First-principles data

## tetragonal As2 Ge2 Nb1 Ta1 [P4mm]
r2SCAN results
lightness (L*): 75
CIELAB red-green coordinate a*: 0.00
CIE b*: -2
C* value in CIELAB color space: 2